Simulation summary

PBEsol on HSE06 geometries predicts that a chromium-for-gallium substitution (Cr_{Ga}) in GaP (charge -2, spin 5/2, about Td symmetry, nucleus: Cr with 4 P at 2.40 Å, part of the defect and with the most spin) (remark: transition-metal guests' couplings missed their lab check; the orbital term is left out, and may be large) has an isotropic component of the chromium-53 hyperfine tensor of 11.4 MHz and an anisotropic hyperfine constant b of ⁵³Cr (A∥ = a + 2b) of 0.00 MHz.
rev-vdW-DF2//r2SCAN+rVV10 gives the reaction O-H* + Sn(NMe2)4 → O-Sn(NMe2)3* + HNMe2 (first ligand exchange) on monoclinic HfO2(-111) surface, hydroxylated to 2.3 terminal OH nm⁻² and 2.3 bridging OH nm⁻², with 2.3 H2O nm⁻² (cell cross-section 1.31 nm² parallel to the surface) (remark: r2SCAN+rVV10 missed its lab check on barriers; a barrierless path may exist; the path ends above the lowest product, and the step's own rise may be far lower) an overall energy barrier including desorption (largest rise from any state to a later one) of 0.96 eV.
r2SCAN meta-GGA gives F diffusion in bulk fcc Ir (remark: this method missed its lab check) a ΔE_sub of F relative to the most stable F state there of 0.00 eV, an E(F_Ir + V_Ir pair) − E(most stable F state there) of 0.30 eV and an interstitial F energy relative to the most stable F site there of 2.28 eV.
rev-vdW-DF2 predicts that an ordered monolayer of the sulfonic acid C18H38O3S (R-SO3H → RSO3* + H*, R = octadecyl, H* on a surface anion) on bare tetragonal SrTiO3(001), SrO-ended (4.95 molecules per nm², 3 per cell) (remark: this kind of calculation missed its lab check; such tilts were far too large) has a mean θ_tilt (tail axis to surface normal) of 31 °.
HSE06 on r2SCAN+rVV10 geometries gives (Ge, Sn)-codoped t-ZrO2 (P42/nmc) with dopants on 3.12% and 3.12% of cation sites, respectively (fully relaxed, single Zr30GeSnO64 SQS) (remark: not checked against measurements) a highest occupied state relative to that of the ferroelectric Pca2_1 phase (anion alignment) of -0.13 eV and a conduction-band-minimum shift from the polar Pca21 phase's value, anion-aligned of 0.22 eV.
r2SCAN ΔSCF gives a carbon–hafnium defect pair (C_{Si}–Hf_{Si}) in β-Si3N4 (charge 0, atom: C with 3 N at 1.35 to 1.40 Å, part of the defect) (remark: such values missed their lab check; less sure, as charge may have moved towards the hole) a C 1s XPS chemical shift vs. C on the Si site (q = 0) of -0.58 eV and a final-state component of the C 1s CLS (vs. C_Si with q = 0) of -0.16 eV.
r2SCAN meta-GGA predicts that an O atom (bonded to 3 Ga; 3.51 Å from the defect) at interstitial H (charge -1; as a hydroxyl; nearest metals Ga at 2.4 Å, In at 2.6 Å, Ga at 2.7 Å, Ga at 2.8 Å and Ga at 3.1 Å) in amorphous In-Ga-O with In:Ga = 1:2 (remark: such values missed their lab check; a learned potential made the glass; metals trap two of the electrons, and in HSE06 such forms are almost never as stable as charge +1; includes a lasting rearrangement of the glass) has a nuclear quadrupole coupling constant C_Q of ¹⁷O of 5.77 MHz and a quadrupole asymmetry parameter η of 0.40.
scalar-relativistic r2SCAN predicts that an isolated neutral Re–Ir atom pair (interaction energy as a fraction of the bare internuclear repulsion, lowest state identified) (remark: not checked against measurements) has a Coulomb screening factor for atoms 1 Å apart of 0.00352.
G0W0@ωB97X-D3(BJ)//ωB97X-D3(BJ) gives gaseous SiMe3(StBu) (name: (tert-butanethiolato)trimethylsilane) (remark: not checked against measurements) a binding energy of occupied level 15 counted down from the HOMO, degenerate levels counted once of 21.8 eV, a binding energy of occupied level 16 counted down from the HOMO, degenerate levels counted once of 22.4 eV, a binding energy of occupied level 17 counted down from the HOMO, degenerate levels counted once of 23.0 eV and a binding energy of occupied level 18 counted down from the HOMO, degenerate levels counted once of 25.7 eV.
harmonic transition-state theory on RPBE//rev-vdW-DF2 gives the reaction cyclo[CH2CH2CH2CHCH2CH2CHCH]* → cod* + H* on Al/Cu-terminated η2-CuAl(001) (axes b < c < a) (cod: 1,5-cyclooctadiene) a log10(k1/s⁻¹), forward step, T = 200 °C of -1.1, a log10(k1/s⁻¹), forward step, T = 300 °C of 1.6, a log10(k1/s⁻¹), forward step, T = 400 °C of 3.5 and a log₁₀(k_−1/s⁻¹), reverse step, per site with θ = 1 for each reacting adsorbate, T = 300 °C of 0.6.
PBEsol ΔSCF on r2SCAN+rVV10 geometries gives a C atom (bonded to H, C and S, and to Co of the surface; one of 2 alike) of intact adsorbed thiophene on clean Co(0001) (adsorption density 1.19 nm⁻²) (remark: its lab check passed, but had no case like this; at best metastable, as a reacted form is lower) an EB(C 1s) (EF = 0, calibrated to one experimental line) of 284.63 eV.
r2SCAN on HSE06 geometries gives a titanium–vacancy defect pair (Ti_{Mg}–v_{Mg}) in MgO (charge +1, spin 1/2, about Cs symmetry, nucleus: O with 5 Mg at 2.01 to 2.07 Å, 3.06 Å from the atom with the most spin, mean of 2 alike) (remark: HSE06, which gave the structure, may spread the hole too far) an eQV_zz/h at the ¹⁷O nucleus of 0.95 MHz and a Voronoi atomic spin population ρ of 0.058 electrons.
HSE06 hybrid DFT gives a silicon–vacancy defect pair (Si_{C}–v_{C}) in diamond (C) (charge state +1, total spin 1/2, point group close to C2h) a total spin-up minus spin-down population of the C atoms of 0.99 electrons and a total spin-up minus spin-down population of the Si atoms of 0.01 electrons.
harmonic transition-state theory on rev-vdW-DF2 gives the reaction Ru(EtCp)* → Ru(cyclo[C(CHCH3)CHCHCHCH])* + H* on Ru(0001) (remark: this method missed its lab check on barriers; an adsorbate's ring lies on the surface, and has nearly left its metal) a log₁₀(k_−1/s⁻¹), reverse step, per site with θ = 1 for each reacting adsorbate, T = 300 °C of 5.7.
r2SCAN meta-GGA predicts that a Ga atom (bonded to 4 O; 3.87 Å from the defect) at interstitial H (charge +1; as a hydroxyl; nearest metals Ga at 2.3 Å, Ga at 2.6 Å, Ga at 2.7 Å, Ga at 2.7 Å and Ga at 2.9 Å) in am-Ga2O3 (remark: such values missed their lab check; a learned potential made the glass) has a quadrupole interaction constant C_Q of the ⁷¹Ga nucleus of -20.3 MHz and a quadrupole asymmetry parameter η of 0.51.
TASK predicts that a Se vacancy with added NH near the interface of amorphous HfO2 on monolayer WSe2 (distance to interface 1 = 1.6 Å, in 1L-WSe2) (remark: one site in one model; a metastable level in HSE06; the passivant doesn't stay bonded at the defect; the same calculation in HSE06 missed its lab check) has an E(-1/-2) − Ev, 1L-WSe2 of 1.28 eV.